Relaxed structures from a DFT study of the reaction AlH3(N(CH3)3)* → AlH2(N(CH3)3)* + H* on Al-terminated Al3Ti(110) precovered with 6.4 I per nm²

They can include metastable forms and reference structures, such as a clean host or a free molecule. Learned potentials proposed many of the starting structures, and made any amorphous part.

A slab (Al66I9Ti18), relaxed in rev-vdW-DF2 with the first 48 atoms held:
93
Lattice="10.842 0 0 -2.7105 12.9145 0 0 0 27.5" pbc="T T F"
Al 1.355 2.152 6
Al 4.066 2.152 6
Al 6.776 2.152 6
Al 9.487 2.152 6
Al -1.355 6.457 6
Al 1.355 6.457 6
Al 4.066 6.457 6
Al 6.776 6.457 6
Al -1.355 10.762 6
Al 1.355 10.762 6
Al 4.066 10.762 6
Al 6.776 10.762 6
Al 0 0 7.355
Ti 2.711 0 7.355
Al 5.421 0 7.355
Ti 8.132 0 7.355
Ti 0 4.305 7.355
Al 2.71 4.305 7.355
Ti 5.421 4.305 7.355
Al 8.132 4.305 7.355
Al 0 8.61 7.355
Ti 2.711 8.61 7.355
Al 5.421 8.61 7.355
Ti 8.131 8.61 7.355
Al 1.355 2.152 8.71
Al 4.066 2.152 8.71
Al 6.776 2.152 8.71
Al 9.487 2.152 8.71
Al -1.355 6.457 8.71
Al 1.355 6.457 8.71
Al 4.066 6.457 8.71
Al 6.776 6.457 8.71
Al -1.355 10.762 8.71
Al 1.355 10.762 8.71
Al 4.066 10.762 8.71
Al 6.776 10.762 8.71
Ti 0 0 10.066
Al 2.711 0 10.066
Ti 5.421 0 10.066
Al 8.132 0 10.066
Al 0 4.305 10.066
Ti 2.71 4.305 10.066
Al 5.421 4.305 10.066
Ti 8.132 4.305 10.066
Ti 0 8.61 10.066
Al 2.711 8.61 10.066
Ti 5.421 8.61 10.066
Al 8.131 8.61 10.066
Al 9.472 2.142 11.368
Al 1.355 2.152 11.428
Al 4.081 2.163 11.369
Al 6.776 2.152 11.371
Al 1.362 6.44 11.361
Al 4.054 6.442 11.363
Al 9.487 6.429 11.387
Al 6.763 6.459 11.416
Al -1.362 10.78 11.362
Al 1.355 10.791 11.386
Al 4.079 10.761 11.415
Al 6.788 10.777 11.362
Ti 2.722 8.626 12.729
Ti 8.12 8.595 12.73
Ti -0.025 4.309 12.834
Ti 5.401 4.335 12.83
Ti 0.025 12.91 12.835
Ti 5.441 12.883 12.83
Al 2.678 4.306 12.923
Al 8.098 4.329 12.894
Al 5.421 8.61 12.945
Al -2.678 12.913 12.924
Al 2.744 12.89 12.895
Al 0 8.61 12.964
Al 4.006 2.087 13.98
Al 6.775 2.152 13.992
Al 9.547 2.218 13.979
Al 1.326 6.476 14.011
Al 4.084 6.462 14.034
Al 9.43 6.586 14.04
Al 1.411 10.634 14.04
Al -1.327 10.743 14.013
Al 6.758 10.757 14.034
Al 6.761 6.518 14.233
Al 4.08 10.702 14.233
Al 1.355 2.151 14.252
I 8.354 0.923 15.985
I 5.195 3.385 15.986
I -0.783 4.952 15.978
I 0.778 12.268 15.977
I 2.681 6.708 16.341
I 8.157 10.513 16.343
I 6.645 6.813 16.825
I 4.192 10.409 16.825
I 1.353 2.152 16.886
